First-principles data

Q: What does r²SCAN give for Li3MgZn [#160]?
A: The B_0 is 27 GPa.

Task: estimate the r²SCAN result for KCa2LaF8 [I4/mmm].
Answer: B_0 75 GPa

Q: What does r²SCAN give for GaS [#160]?
A: The B_0 is 25 GPa.
Experiment gives GaS (P63/mmc) a bulk modulus of 37 GPa.

Q: What does r²SCAN give for NaInP2Se6 [#163]?
A: The B_0 is 17 GPa.

Q: What does r2SCAN+rVV10 give for SrSCl [#71]?
A: The B_0 is 35 GPa.

Task: estimate the r²SCAN result for NaCl-type ZrAs.
Answer: B_0 126 GPa

Task: estimate the r²SCAN result for Pt2NiGe [#69].
Answer: B_0 214 GPa

Task: estimate the r²SCAN result for Cs2RuO4 [#62].
Answer: B_0 23 GPa

Task: estimate the r²SCAN result for Y11Mg9Ni4 [#65].
Answer: B_0 51 GPa

Task: estimate the r²SCAN result for Rb2Au3Pb [#51].
Answer: B_0 32 GPa

Task: estimate the r²SCAN result for CuGaTeSe [#24].
Answer: B_0 61 GPa

Task: estimate the r²SCAN result for NbPt2 [#71].
Answer: B_0 264 GPa

Task: estimate the r²SCAN result for Cs2NaBiCl6 [#225].
Answer: B_0 21 GPa

Task: estimate the r²SCAN result for PtCdBi [#216].
Answer: B_0 97 GPa

Q: What does r2SCAN+rVV10 give for CsNa2AsO4 [I-42m]?
A: The B_0 is 49 GPa.

Q: What does r²SCAN give for matlockite (PbClF) [P4/nmm]?
A: The B_0 is 56 GPa.

Task: estimate the r²SCAN result for ZrReGe [#189].
Answer: B_0 210 GPa

Task: estimate the r2SCAN+rVV10 result for La2OSe2 [#14].
Answer: B_0 76 GPa

Q: What does r²SCAN give for Ca2SiSe4 [#62]?
A: The B_0 is 38 GPa.

Task: estimate the r2SCAN+rVV10 result for Cd4Te3S [P-4m2].
Answer: B_0 47 GPa

Q: What does r²SCAN give for CdZn3Se4 [I-42m]?
A: The B_0 is 61 GPa.

Q: What does r2SCAN+rVV10 give for Ca4Se3 [Pm-3m]?
A: The B_0 is 45 GPa.

Task: estimate the r²SCAN result for Fe6CoAl [#166].
Answer: B_0 174 GPa

Task: estimate the r²SCAN result for TaWB [#63].
Answer: B_0 309 GPa